1. gas-phase reaction GaMe2Cl + H2O → GaMeCl(OH) + CH4: r²SCAN-D4//PBE0-D3(BJ) (remark: not checked against measurements) ΔrH(298 K) -75.7 kJ mol⁻¹
2. the gas-phase reaction Si(tBu)(OMe)3 → SiH(OMe)3 + Me2C=CH2: ωB97M(2)//PBE0-D3(BJ) (remark: not checked against measurements) ΔrH(298 K) 111.7 kJ mol⁻¹
3. bimolecular oxidative-addition reaction between RhCl(CO)2(g) and SiH2Cl2(g) producing RhH(SiHCl2)Cl(CO)2(g): PBE0-D3(BJ)//ωB97X-D3(BJ) (remark: the same calculation in ωB97M-V missed its lab check on transition metals' reaction enthalpies) reaction enthalpy ΔHr (298 K) -89.8 kJ mol⁻¹
4. the gas-phase reaction W(O)Et4 → W(O)HEt3 + C2H4: r²SCAN-D4//PBE0-D3(BJ) (remark: not checked against measurements) ΔrH(298 K) 85.4 kJ mol⁻¹
5. gas-phase reaction AlH(CH3)Cl → AlHCl + CH3: rev-vdW-DF2//PBE0-D3(BJ) (remark: not checked against measurements) heat of reaction, ΔH, at 298 K 328.3 kJ mol⁻¹
6. the gas-phase reaction MoO2Br2 + Si(OSiH3)3 → MoOBr2 + Si(O)(OSiH3)3, second reactant: a molecular model of an E′ centre, which is a threefold Si with an unpaired electron; surface modeled: silica: r²SCAN-D4//ωB97X-D3(BJ) (remark: not checked against measurements; the pair has a much lower bound form, so the molecule may stay on the site instead) reaction enthalpy ΔHr (298 K) 129.3 kJ mol⁻¹
7. gas-phase reaction ZnMe(NHiPr) → ZnHMe + HN=CMe2: ωB97M(2)//PBE0-D3(BJ) (remark: not checked against measurements) ΔrH(298 K) 99.4 kJ mol⁻¹
8. gas-phase reaction Bi(OEt)3 + H2O → Bi(OH)(OEt)2 + EtOH: PBE0-D3(BJ) (remark: not checked against measurements) ΔrH(298 K) 1.9 kJ mol⁻¹, reaction entropy at a temperature of 298 K and a pressure of 1 bar 22 J/(mol K)
9. SiH3CH3 + OH → SiH3CH2 + H2O (abstraction, gas phase): PBE0-D3(BJ)//ωB97X-D3(BJ) reaction enthalpy ΔHr (298 K) -65.7 kJ mol⁻¹
10. gas-phase reaction CH3C(CH3)NC(CH3)O → CH3C(CH3)NH + CH2CO: ωB97M(2)//PBE0-D3(BJ) (remark: not checked against measurements) heat of reaction, ΔH, at 298 K 121.7 kJ mol⁻¹
11. the gas-phase reaction Sb(OEt)3 + HF → SbF(OEt)2 + EtOH: ωB97M-V//PBE0-D3(BJ) (remark: not checked against measurements) ΔrH(298 K) -39.1 kJ mol⁻¹, Gibbs free energy of reaction at 298 K and 1 bar -48 kJ mol⁻¹, Gibbs free energy of reaction at 500 K and 1 bar -56 kJ mol⁻¹, Gibbs free energy of reaction at 700 K and 1 bar -64 kJ mol⁻¹
12. bimolecular oxidative-addition reaction between W(CO)5(g) and H2O(g) producing WH(OH)(CO)5(g): ωB97M-V//ωB97X-D3(BJ) (remark: this method missed its lab check on transition metals' reaction enthalpies) reaction enthalpy ΔHr (298 K) -32.9 kJ mol⁻¹, ΔG_rxn (100 °C, 1 bar) 16.3 kJ mol⁻¹, ΔG_rxn (200 °C, 1 bar) 29.3 kJ mol⁻¹, ΔG_rxn (300 °C, 1 bar) 42.1 kJ mol⁻¹, ΔG_rxn (400 °C, 1 bar) 54.7 kJ mol⁻¹
13. the gas-phase reaction SnMe4 + H2S → SnMe3(SH) + CH4: ωB97M(2)//PBE0-D3(BJ) (remark: not checked against measurements) ΔrH(298 K) -89.4 kJ mol⁻¹
14. bimolecular oxidative-addition reaction between RhCl(PF3)(g) and N2H4(g) producing Rh(NH2)2Cl(PF3)(g): ωB97M-V//ωB97X-D3(BJ) (remark: this method missed its lab check on transition metals' reaction enthalpies; the path may end in a higher isomer of the product) reaction enthalpy ΔHr (298 K) -162.2 kJ mol⁻¹, ΔG_rxn (100 °C, 1 bar) -92.9 kJ mol⁻¹, ΔG_rxn (200 °C, 1 bar) -74.5 kJ mol⁻¹, ΔG_rxn (300 °C, 1 bar) -56.5 kJ mol⁻¹, ΔG_rxn (400 °C, 1 bar) -38.8 kJ mol⁻¹
15. the gas-phase reaction tmeda → CH3N(CH3)CH2CH2 + N(CH3)2, tmeda: tetramethylethylenediamine: optB88-vdW//PBE0-D3(BJ) (remark: not checked against measurements) heat of reaction, ΔH, at 298 K 305.9 kJ mol⁻¹
16. the gas-phase reaction cyclo[C(CH3)CH2CH2CH2CH] → cyclo[C(CH3)CH2CH2CHCH] + H: rev-vdW-DF2//PBE0-D3(BJ) (remark: not checked against measurements) heat of reaction, ΔH, at 298 K 338.8 kJ mol⁻¹
17. gas-phase reaction cyclo[C(CH3)(SiCl3)CHCHCHCH] → MeCp + SiCl3: CCSD(T)//PBE0-D3(BJ) (remark: not checked against measurements) heat of reaction, ΔH, at 298 K 305.5 kJ mol⁻¹
18. gas-phase ligand exchange Si(CH3)3(N(CH3)2) + Zn(C2H5)2 → Si(CH2CH3)(CH3)3 + Zn(N(CH3)2)(C2H5): PBE0-D3(BJ)//ωB97X-D3(BJ) (remark: not checked against measurements) reaction enthalpy ΔHr (298 K) 16.1 kJ mol⁻¹
19. gas-phase reaction InMe2Cl + NH3 → InMe2(NH2) + HCl: CCSD(T)//PBE0-D3(BJ) (remark: not checked against measurements) ΔrH(298 K) 113.8 kJ mol⁻¹
20. gas-phase reaction CH3CHCHC(CH3)O → CH3C(O)CHCHCH2 + H: CCSD(T)//PBE0-D3(BJ) (remark: not checked against measurements) heat of reaction, ΔH, at 298 K 356.3 kJ mol⁻¹
21. the gas-phase reaction AsH2(OEt) → AsH3 + MeCHO: ωB97M(2)//PBE0-D3(BJ) (remark: not checked against measurements) ΔrH(298 K) 42.2 kJ mol⁻¹
22. gas-phase reaction SeH(OSiMe3) → Se + SiMe3(OH): ωB97M(2)//PBE0-D3(BJ) (remark: not checked against measurements) ΔrH(298 K) 90.6 kJ mol⁻¹
23. gas-phase reaction Ga(C2H5)3 + HCOOH → Ga(C2H5)2(HCOO) + C2H6: PBE0-D3(BJ)//ωB97X-D3(BJ) reaction enthalpy ΔHr (298 K) -159.5 kJ mol⁻¹
24. the gas-phase reaction Al(CH3CH(CH2)CH3)2(hfac) → Al(CF2C(O)CHC(CF3)O)(CH3CH(CH2)CH3) + CH3CH(CH2F)CH3, hfac: hexafluoroacetylacetonate: optB88-vdW//PBE0-D3(BJ) (remark: not checked against measurements) heat of reaction, ΔH, at 298 K 100.7 kJ mol⁻¹